formula & symmetry & theory & volume [Å³ per atom] \\
\hline
MnCo$_{2}$Fe$_{3}$ & P-3m1, No. 164 & LDA & 10.5 \\